DFT results

At the DFT (LDA) level, PbBaCs₂Br₆ (space group P4/mmm) (remark: doubtful: it includes the strain energy of another functional's geometry) shows a ΔE_f of -1.82 eV atom⁻¹. According to PET-OMat-S (machine-learned potential), InAgSi (space group I4mm) (remark: doubtful: it includes the strain energy of another functional's geometry) has a ΔE_f of 0.29 eV atom⁻¹. According to rev-vdW-DF2, NbScSe₂Te₂ (space group P6̄m2) has a ΔE_f of -0.78 eV atom⁻¹. At the DFT-r2SCAN level, CoMoSi₂ (space group P4/mmm) (remark: doubtful: it includes the strain energy of another functional's geometry) shows a ΔE_f of -0.13 eV atom⁻¹.